compound & symmetry & system & method & remark & surface energy [J/m²] \\
\hline
AlSiP3 & Pnma & (001) surface, 12.1 Å film & hybrid DFT (HSE06) & - & 0.74 \\
AlB2-type chromium diboride & - & (11-20) face, 7.4 Å film & PET-OMat-S (machine-learned potential) & - & 2.59 \\
Ti3Mo2Pt & P4/mmm & (110) surface, 8.9 Å film & BEEF-vdW & doubtful: it includes the strain energy of another functional's geometry & 2.16 \\
MgCu$_{5}$ & C2/m, No. 12 & (100) face, 11.6 Å film & PET-OMAD-S (machine-learned potential) & - & 1.85 \\